Calculated properties

PET-OMat-S (machine-learned potential) gives Ni₂PtCo₃ in P2/m a formation energy from the elements of -0.01 eV atom⁻¹. AM05 predicts that AlNi₄Zr₅ in P4/m (remark: doubtful: it includes the strain energy of another functional's geometry) has a formation energy from the elements of -0.47 eV atom⁻¹. HSE06 gives Ti₂MoSe₃Te₃ in P3m1 (remark: doubtful: it includes the strain energy of another functional's geometry) a formation energy from the elements of -0.81 eV atom⁻¹. mBEEF gives Zr2Pd2InP in I-42d a formation energy from the elements of -0.83 eV atom⁻¹. PBEsol predicts that La2V2B3 in C2/m has a formation energy from the elements of 0.01 eV atom⁻¹. r2SCAN predicts that Y₄SiGeTe₂ in Cmmm has a formation energy from the elements of -1.27 eV atom⁻¹. LDA predicts that InSbTe2 in C2/m has a formation energy from the elements of -0.07 eV atom⁻¹. RPA@r²SCAN predicts that TlZr₅ in Cmmm has a formation energy from the elements of -0.08 eV atom⁻¹. PET-OMat-S (machine-learned potential) gives Ni₇PdPtCo₃ in Fmmm a formation energy from the elements of 0.00 eV atom⁻¹. PET-OMat-S (machine-learned potential) predicts that Ru₇Mo₆ in R-3m has a formation energy from the elements of 0.14 eV atom⁻¹. vdW-DF-C09 gives W2MoAl7Co in Cm (remark: doubtful: it includes the strain energy of another functional's geometry) a formation energy from the elements of -0.13 eV atom⁻¹. PBEsol predicts that MnAgKCl₆ in P312 has a formation energy from the elements of -1.06 eV atom⁻¹.